gas-phase dissociation Ni(OMe)2⁺ → Ni(OMe) + OCH3⁺ (rearranged) by ωB97M-V//ωB97X-D3(BJ) (remark: not checked against measurements; a ground state's spin is unsure) => dissociation energy at 0 K 1.58 eV
gas-phase dissociation Zn(nPr) → Zn + nPr by PBE0-D3(BJ)//ωB97X-D3(BJ) (remark: not checked against measurements) => bond dissociation energy at 0 K 0.51 eV
SiO2 on Si0.75Ge0.25(001) with the in-plane lattice parameter of the Si0.75Ge0.25 fixed to that of Si, Si dangling bond (backed by two Si and one Ge, a model of the Pb1 centre) near the interface, 1.0 Å into the Si0.75Ge0.25 from interface 1, total charge 0, reaction: Si• + HF → Si-F + H by r2SCAN+rVV10 + transition-state theory with a kT/h prefactor (remark: one path at one site in one model; a route with other bond changes is lower; an end point may not be fully relaxed; more than one step, with one saddle converged; not checked against measurements) => log10 of the zero-point-corrected reverse rate per second (at 125 °C) -1.5, log10 of the zero-point-corrected reverse rate per second (at 400 °C) 4.6
the second transition state in the aqueous cleavage of the Ge-Si bond of Ge(SiH3)(OH)2-SiH3 (a cluster model of SiGe) by F⁻, 1 further explicit water, etchant at 1 mol/L, associative path; at this point: Ge-Si breaks by ωB97M-V/SMD//B3LYP-D4 => Ge-Si Wiberg bond order (bond to the leaving group) 0.18, intrinsic atomic orbital charge on the central Ge 1.31 e, intrinsic atomic orbital charge on the leaving Si -0.24 e
α-cristobalite SiO2(101) with 4.9 single silanols per nm², F atom (in ClF2; bonded to Cl; F-Cl 1.64 Å) of reacted ClF3 (split into ClF2HO (with OH from the slab, with no bond to the surface) and F (on Si)), coverage 0.61 per nm² by r2SCAN on r2SCAN+rVV10 geometries (remark: other products may be lower) => Bader charge of F (ground state) -0.39 e
low-density amorphous InGaZnO4 (5.24 g/cm³), In atom (bonded to 5 O at 2.03 to 2.29 Å), non-defective cell, melt-quench realization 7 by LAK on r2SCAN geometries (remark: such values missed their lab check, which had only other elements; a learned potential made the glass) => quadrupole coupling C_Q of ¹¹⁵In -129 MHz
[Pt(C5H7O2)(H2O)2]⁺(aq), square planar, singlet, ligand bound by 2 carbonyl O; ligand, in any protonation state: acetylacetonate by B3LYP-D4/C-PCM with 12 explicit outer waters => mean bond length from Pt to the ligand's carbonyl O 1.994 Å, mean bond length from Pt to water 2.054 Å, number of hydrogen bonds donated to the outer waters 4, number of hydrogen bonds accepted from the outer waters 3
cubic ruthenium monosilicide (Pm-3m), Ru_Si center by PBEsol + dilute-defect thermodynamics with r2SCAN vibrations (remark: not checked against measurements) => log10 of the equilibrium concentration per lattice site at 400 °C (stoichiometric crystal) -28.1, log10 of the equilibrium concentration per lattice site at 400 °C (0.2 at.% excess Ru) -21.6, log10 of the equilibrium concentration per lattice site at 400 °C (0.2 at.% excess Si) -34.6
orthorhombic B6Ca3Rh8 (Fmmm), r²SCAN geometry, a < b < c setting by DFT-r2SCAN => product ρλ of resistivity and mean free path (constant mean free path, along a) 19.8 ×10⁻¹⁶ Ω m², product ρλ of resistivity and mean free path (constant mean free path, along b) 24.5 ×10⁻¹⁶ Ω m², product ρλ of resistivity and mean free path (constant mean free path, along c) 20.1 ×10⁻¹⁶ Ω m², product ρλ of resistivity and mean free path (constant mean free path, from the conductivity's mean over directions) 21.3 ×10⁻¹⁶ Ω m²
the aqueous equilibrium H2S ⇌ HS⁻ + H⁺, ligand, in any protonation state: sulfide by ωB97M-V/SMD//B3LYP-D4 with 12 explicit outer waters plus a DLPNO-CCSD(T) correction found without them (remark: the method's mean absolute error on like measurements is 1.0 log units) => pKa at 25 °C 6.4
gaseous GaH2(NH3), name: amminedihydridogallium by r2SCAN-D4//ωB97X-D3(BJ) (remark: not checked against measurements) => vertical ionization energy 6.73 eV, adiabatic ionization energy 5.71 eV, adiabatic electron affinity (the anion is in loosely held pieces) 0.63 eV, anion vertical detachment energy (the anion is in loosely held pieces) 1.67 eV
Ge-doped t-Hf0.5Zr0.5O2 (P42/nmc, 6.25% Ge on cation sites), coherent with the (001) plane of the polar phase at -3% biaxial strain, in its own most stable orientation, one SQS supercell (Hf15Zr15Ge2O64) by DFT-PBEsol (remark: the same calculation in r2SCAN+rVV10 missed its lab check; the tetragonal cell is distorted, and is tetragonal only on average) => mean static permittivity (at fixed strain) 27.7, static permittivity normal to the film (at fixed strain, with its fourfold axis along the film's normal) 19.3, lowest principal static permittivity (at fixed strain) 19.2, middle principal static permittivity (at fixed strain) 30.9, highest principal static permittivity (at fixed strain) 33.0